First-principles data

[LDA] rhombohedral In5P2As2Sb in R3m: lattice constant a = 4.268 Å, lattice constant c = 52.44 Å, density = 5.465 g/cm³, mean distance to the nearest neighbour = 2.582 Å
[PBE0@PBE] HfNBr, sheet, +1% biaxial strain in its plane: calculated smallest direct gap = 3.880 eV